At the r2SCAN meta-GGA level, Ru2Ni6SiGe3 (Pm, No. 6) shows an average distance d_avg from Ge to the 9 nearest atoms of 2.436 Å and an average distance d_avg from Si to the 9 nearest atoms of 2.394 Å. At the r2SCAN meta-GGA level, Ti4Pt2Si3Ge (Amm2, No. 38) shows an average distance d_avg from Ge to the 9 nearest atoms of 2.605 Å. According to r2SCAN meta-GGA, Hf2Ta4Si3Ge (Amm2, No. 38) has an average distance d_avg from Ge to the 9 nearest atoms of 2.687 Å.